Simulation summary

compound	space group	system	method	calculated band gap [eV]
MgLa2SnO6	R-3	-	evGW0@r²SCAN	7.07
Mo4SSe3Te4	Cm, #8	strained +2.4% in shear between [010] and [100]	HSE06@PBE	1.00
Ga2Al2B3As7	R3m, #160	pressure: 5 GPa	DFT-r2SCAN	0.45
Fe2Mn	C2/m, #12	uniaxially strained by +3% along [010], zero transverse strain	DFT-HSE06	0.00
AlSCl	R3m, #160	uniaxial strain ε = -0.8% along [11-20]	DD-r²SCANH	6.06
MgHfPtZn	P4/nmm, #129	-	HSE12s	0.00
Na5HF4	C2/m	-	DFT (LDA)	3.96
ordered ZrAl1.5Ga0.5	Fmmm, #69	-	DFT-PBEsol	0.00